Computed values

Compound, Symmetry, System, Theory, Tunnelling current density under 0.3 V reverse bias [log₁₀ of A/cm²], Zero-bias tunnelling resistance-area product R0A [log₁₀ of Ω cm²], Tunnel diode peak current density JP [log₁₀ of A/cm²]
CdZnGa3As3S2, "Cm, #8", "donors: 5, acceptors: 5, bias: 0.3", "Kwant, on bands from HSE06 with spin-orbit coupling", 4.7, -4.6, 3.1
GeSiHI, "P3m1, #156", "donors: 10, acceptors: 10, bias: 0.3", "Kwant, on bands from HSE06 with spin-orbit coupling", 6.1, -6.1, 4.5
NaAg3Zn2Si2Se8, "P-4, #81", "donors: 10, acceptors: 10, bias: 0.3", "Kwant, on bands from HSE06 with spin-orbit coupling", 2.8, -2.1, 0.4